| formula | case | functional | remark | min(a_pc, b_pc, c_pc) [Å] | intermediate pseudocubic lattice parameter [Å] | longest edge of the pseudocubic cell [Å] |
|---|---|---|---|---|---|---|
| (Al, Si)-codoped ZrO2 in the antipolar Pbca structure (6.25% and 3.12% cation substitution, respectively, with compensating vacancies at 1.56% of O sites) | fully relaxed, single Zr29Al2SiO63 SQS | DFT-PBEsol | not checked against measurements | 5.019 | 5.057 | 5.188 |
| orthorhombic antipolar ZrO2 (space group No. 61, Pbca) containing barium on 3.12% and molybdenum on 3.12% of its cation sites | fully relaxed, single Zr30BaMoO64 SQS | r2SCAN+rVV10 | not checked against measurements | 5.051 | 5.104 | 5.274 |
| non-polar Pbcn phase of HfO2 with 6.25% of the cations replaced by Y and 6.25% by Nb | on a (001) polar-phase template at 0% epitaxial strain, in its own energetically favored orientation, one Hf28Y2Nb2O64 quasirandom configuration | r2SCAN+rVV10 | not checked against measurements | 5.030 | 5.240 | 5.621 |
| HfO2 (polar orthorhombic Pca2₁) doped with Mg on 6.25% of the cation sublattice and charge-balanced by vacancies on 3.12% of O sites | on a (111) polar-phase template at -2% epitaxial strain, in its own energetically favored orientation, one Hf30Mg2O62 quasirandom configuration | DFT (r2SCAN) | not checked against measurements | 5.007 | 5.034 | 5.188 |
| Hf0.5Zr0.5O2 (polar orthorhombic Pca2₁) doped with Ga on 12.5% of the cation sublattice and charge-balanced by vacancies on 3.12% of O sites | on a (001) polar-phase template at 0% epitaxial strain, in its own energetically favored orientation, one Hf14Zr14Ga4O62 quasirandom configuration | r2SCAN+rVV10 | not checked against measurements | 5.015 | 5.061 | 5.251 |
| antipolar o-HfO2 (Pbca) with 12.5% Y cation substitution compensated by 3.12% vacancies on the O sublattice | on a (111) polar-phase template at +2% epitaxial strain, in its own energetically favored orientation, one Hf28Y4O62 quasirandom configuration | DFT (LDA) | not checked against measurements | 5.045 | 5.101 | 5.207 |
| monoclinic (P21/c) ZrO2 with Y on 6.25% of the cation sites and H on 3.12% of the anion sites | stress-free, one quasi-random Zr30Y2O62H2 cell | hybrid DFT (HSE06) | not checked against measurements | 5.168 | 5.199 | 5.338 |
| tetragonal Hf0.5Zr0.5O2:Y,Mo (P42/nmc, 12.5% Y and 6.25% Mo relative to all cations) | fully relaxed, single Hf13Zr13Y4Mo2O64 SQS | DFT (r2SCAN) | not checked against measurements; the tetragonal cell is distorted, and is tetragonal only on average | 5.108 | 5.126 | 5.235 |
| HfO2 (polar orthorhombic Pca2₁) doped with Sr on 3.12% of the cation sublattice and charge-balanced by vacancies on 1.56% of O sites | on a (001) polar-phase template at +2% epitaxial strain, in its own energetically favored orientation, one Hf31SrO63 quasirandom configuration | r2SCAN+rVV10 | not checked against measurements | 4.969 | 5.123 | 5.348 |
| antipolar o-HfO2 (Pbca) with 6.25% Sr cation substitution compensated by 3.12% vacancies on the O sublattice | on a (001) polar-phase template at 0% epitaxial strain, in its own energetically favored orientation, one Hf30Sr2O62 quasirandom configuration | DFT-PBEsol | not checked against measurements | 5.023 | 5.111 | 5.254 |
| O-deficient, C-doped monoclinic ZrO2 (P21/c), 1.56% of anion sites holding C and 1.56% of O sites empty for charge neutrality | Zr32CO62 cell at its equilibrium lattice parameters | DFT-PBEsol | not checked against measurements | 5.140 | 5.208 | 5.310 |
| antipolar o-ZrO2 (Pbca) with 12.5% Eu cation substitution compensated by 3.12% vacancies on the O sublattice | fully relaxed, single Zr28Eu4O62 SQS | r2SCAN+rVV10 | not checked against measurements | 5.110 | 5.158 | 5.251 |